Computed values

formula & case & functional & remark & ⟨d⟩ of the stretching bonds [Å] \\
\hline
OH-terminated amorphous SiO2 (4.1 OH nm⁻²) & band of the C-C stretch of CH bonded to two C and Ru (the lower in wavenumber of 2 such; one mode per cell) at the reacting site before the step O-H* + O-Ru(C5H5)* → (O)2Ru* + CpH (earlier: RuCp2 binds at O-H and loses Cp as CpH), 1.5 nm² surface cell & rev-vdW-DF2 & one small patch, and a learned potential made the glass & 1.441 \\